DFT results

formula & space group & system & method & remark & result \\
\hline
β-Si$_3$N$_4$ & - & Pt at the Si position, net magnetization 1 μB (q = -3), 0 μB (q = -4) & HISS & an unsure charge correction & generalised configuration coordinate offset ΔQ between the -3 and -4 charge states 4.65 amu^½ Å; largest atomic displacement between the -3 and -4 charge states 0.30 angstrom \\
diamond cubic Si & Fd-3m & vacancy of Si, charge +1, spin 1/2, about D2d symmetry, nucleus: Si with 4 Si at 2.34 to 2.39 Å, 2.35 Å from the atom with the most spin, mean of 8 alike & r2SCAN on HSE06 geometries & the ground state is unsure; may not be the lowest state of this charge; not fully relaxed; not the lowest state that a search found; the isotropic part lacks core polarization & ²⁹Si Fermi contact term -8.01 MHz; anisotropic HF interaction constant b for ²⁹Si (defined by A∥ = a + 2b) -2.61 MHz \\
Ta & Im-3m & Ca on Ta's site & r2SCAN meta-GGA & - & defect relaxation volume (216-site supercell) 8.8 Å3; separation between the defect atom and its nearest Ta neighbour 2.99 angstrom; Bader net charge of the calcium atom forming the defect 1.11 e \\
CH$_3$C(CH$_2$)N_ads → CH$_3$C(CH)N_ads + H_ads on silicon-terminated Mo$_3$Si(110) & - & - & r2SCAN+rVV10//rev-vdW-DF2 & the same calculation in rev-vdW-DF2 missed its lab check & forward activation barrier from the adsorbed reactant 0.94 eV \\
amorphous oxide with a metal composition of In:Ga:Zn = 1:1:4 & - & Ga atom (bonded to 4 O; 3.60 Å from the defect) at an O vacancy holding one H (charge +1; as H on metal; the missing O was bonded to 1 In and 3 Zn; nearest metals Zn at 1.7 Å, Zn at 1.9 Å, In at 2.2 Å, Zn at 2.5 Å and Ga at 3.6 Å) & HSE06 on r2SCAN geometries & such values missed their lab check; a learned potential made the glass; the sign means little, as η is near 1 & ⁷¹Ga C_Q -11.7 MHz \\
amorphous Ga2O3 & - & Ga atom (bonded to 4 O; to 5 O without the defect; 2.91 Å from the defect) at interstitial H (charge -1; as H on metal; nearest metals Ga at 1.5 Å, Ga at 2.9 Å, Ga at 2.9 Å, Ga at 3.0 Å and Ga at 3.0 Å) & HSE06 on r2SCAN geometries & such values missed their lab check; a learned potential made the glass; usually not the lowest form at this charge; includes a lasting rearrangement of the glass & ⁷¹Ga C_Q -24.5 MHz \\
(MeCp)Ir(COD)-based thermal ALD of Ir on the Ir(111) substrate with (CH3)2NNH2 as the counter-reactant & - & doses: 10 Pa for 2 s then 100 Pa for 10 s, with 5 s purges, cod: 1,5-cyclooctadiene & a mean-field microkinetic model on RPBE//rev-vdW-DF2 (worse than guessing on published processes) & this model missed its lab check; the model has no sink for the precursor's carbon, so any that stays limits growth; no growth of Ir, with solid C favoured; that may be false, as this functional puts deposition too far uphill & net growth per cycle of iridium at a deposition temperature of 100 °C 0.00 atoms/nm²; net growth per cycle of iridium at a deposition temperature of 200 °C 0.00 atoms/nm² \\
quartz (SiO$_2$) & P3$_2$21, No. 154 & Pt at the Si position, charge 0, spin 1, about C2 symmetry, nucleus: Si with 4 O at 1.60 to 1.62 Å, 3.3 Å from the atom with the most spin, mean of 2 alike & r2SCAN on HSE06 geometries & the isotropic part lacks core polarization & ²⁹Si Fermi contact term 3.97 MHz; anisotropic HF interaction constant b for ²⁹Si (defined by A∥ = a + 2b) -0.46 MHz \\
a shorted capacitor of wurtzite GaN (0001) between Si-ended NiSi2(111) electrodes & - & 8 cation planes thick, fluorite-type NiSi2 strained to fit the film, abrupt single-domain model & r2SCAN+rVV10 & not checked against measurements; carriers spilled into the film in r2SCAN+rVV10, so barriers and fields reflect a pinned band edge, not the interface & zero-field out-of-plane polarisation of the structure at the film centre, referenced to the layered hexagonal structure 136.5 μC/cm2; D-field in the middle of the film 139.8 μC/cm2 \\
orthorhombic CuMg$_2$ & Fddd, No. 70 & r2SCAN-relaxed structure, a < b < c & PBEsol + Boltzmann transport with a constant mean free path & not checked against measurements & orbital MR (B ⊥ I, Bλ = 100 T nm, three-axis average) 4.4 %; orbital MR (B ⊥ I, Bλ = 1000 T nm, three-axis average) 89 %; longitudinal orbital MR ratio [ρ(B) − ρ(0)]/ρ(0) at Bℓ = 100 T nm, three-axis mean 2.2 %; longitudinal orbital MR ratio [ρ(B) − ρ(0)]/ρ(0) at Bℓ = 1000 T nm, three-axis mean 34 % \\
gas-phase dissociation BMe2(iPr) → BMe(iPr) + CH3 & - & - & CCSD(T)//ωB97X-D3(BJ) & not checked against measurements & D_0 4.39 eV \\
reaction ZrF$_2$Cl$_2$⁺(g) → ZrFCl$_2$(g) + F⁺(g) & - & - & ωB97M-V//ωB97X-D3(BJ) & not checked against measurements & energy change on dissociation at 0 K 12.58 eV \\
clean Ru(0001) & - & reaction [C4H9S]* + MoCl5 → Cl* + [C4H9S]MoCl4 at a full inhibitor layer of butanethiol (bound by BuSH → C4H9S* + ½ H2; 5.7 per nm²), surface cell area 1.57 nm² & r2SCAN+rVV10 & - & reacting Mo···S separation at the transition state 3.02 angstrom; reacting Mo···Cl separation at the transition state 2.41 angstrom; reacting Cl···Ru separation at the transition state 3.78 angstrom \\
dissociation of adsorbed Al(CH$_3$)$_3$ into adsorbed Al(CH$_3$)$_2$ and CH$_3$ on Cu-precovered, Al-terminated θ-CuAl$_2$(001) (21.9 Cu/nm²) & - & supercell area of 1.46 nm² & RPBE//rev-vdW-DF2 & the surface itself rearranges; the layer rearranges into a lower form than its reference; an adsorbed state may be short-lived; the layer has a lower arrangement that the search missed; the barrier may be too high, as the path starts above the reactants' lowest state; counts from the reactant's rearranged layer; the top may be too high, as its layer is in a higher form than the reactant's; the layer is metastable; the products may have a lower form, or attract & E$_a$ of the reverse step, with the products adsorbed apart as the reference 0.00 eV \\
cubic TaC & Fm$\bar{3}$m, No. 225 & vacancy-mediated migration of Ni, substitutional on the C site, paired with V_C & HSE06 on r2SCAN geometries & not checked against measurements; a hybrid on so coarse a k-mesh is unreliable in a metal; activation energies built on it missed their lab check & E$_m$ (3D) 2.86 eV \\
the reaction Mo((CH3)3CN)(N(CH3)2)2* → Mo(N(CH3)2)2* + (CH3)3CN* on Mo(321) & - & - & r2SCAN+rVV10//rev-vdW-DF2 & this method puts whole depositions too far uphill & surface reaction energy ΔE, each adsorbate in its own cell -0.85 eV \\
scandium–molybdenum neutral-atom pair in isolation & - & lowest-energy electronic solution found, vs. two non-interacting atoms & scalar-relativistic ωB97M-V & not checked against measurements & interatomic potential energy U(r) at r = 0.25 Å 9244.5 eV; interatomic potential energy U(r) at r = 0.3 Å 6140.9 eV; interatomic potential energy U(r) at r = 0.35 Å 4182.5 eV; interatomic potential energy U(r) at r = 0.4 Å 2893.9 eV; interatomic potential energy U(r) at r = 0.45 Å 2074.8 eV; interatomic potential energy U(r) at r = 0.5 Å 1528.7 eV \\
monoclinic (P21/c) ZrO2 with Sc on 6.25% of the cation sites and Ta on 6.25% of the cation sites & - & stress-free, one quasi-random Zr28Sc2Ta2O64 cell & r2SCAN meta-GGA & not checked against measurements & pseudocubic lattice parameter, shortest axis 5.137 angstrom; middle pseudocubic lattice parameter 5.208 angstrom; longest pseudocubic lattice constant 5.316 angstrom \\
the gas-phase dissociative ionization e⁻ + ZnEt2(NHMe2) → ZnEt2⁺ + HNMe2 + 2 e⁻ & - & - & ωB97M-V//ωB97X-D3(BJ) & not checked against measurements & thermodynamic threshold energy at 0 K 8.64 eV \\
zinc-blende SiC & - & Sb at the C position & r2SCAN meta-GGA & - & Bader charge on Sb for defect charge state q = +1 -1.68 e \\
melt-quenched amorphous InGaZnO$_4$ (quench rate 270 K/ps) & - & Ga atom (bonded to 5 O; 3.75 Å from the defect) at an O vacancy (charge +2; the missing O was bonded to 1 In, 1 Ga and 2 Zn; nearest metals In at 2.4 Å, Zn at 2.4 Å, Ga at 2.6 Å, Zn at 3.0 Å and Zn at 3.2 Å) & r2SCAN meta-GGA & such values missed their lab check; a learned potential made the glass; the sign means little, as η is near 1 & ⁷¹Ga C_Q 11.9 MHz; quadrupolar asymmetry 0.96 \\
H_i near the a-Al$_2$O$_3$/a-SiO$_2$ interface & - & host a-SiO$_2$, depth from interface 2: 1.5 Å, bonded neighbors: 1 O at q = +1, 1 Al at q = -1 & HSE06 hybrid DFT & one site in one model; one charge is only metastable; this method missed its lab check; includes rebonding & mass-weighted structural difference between the equilibrium geometries in charge states +1 and 0 10.2 amu^½ Å \\
aqueous [Cu(H3SiO4)(H2O)] & - & linear, singlet, ligand bound by 1 O, protonated at O ×3; ligand, in any protonation state: silicate & B3LYP-D4/C-PCM with 12 explicit outer waters & - & Cu–O(ligand) distance (mean) 1.861 angstrom; average Cu–O$_w$ bond distance 1.907 angstrom; H-bond count with outer waters (solute as donor) 4; number of solute–outer water hydrogen bonds with the solute as acceptor 5 \\
interstitial H in amorphous In-Zn oxide (In:Zn = 1:1) & - & - & HSE06 (relaxed in HSE06) & a learned potential made the glass; the activation energy is too high, to judge by measurements & standard deviation among samples of the long-range migration barrier measured from the deepest site, charge +1 0.12 eV \\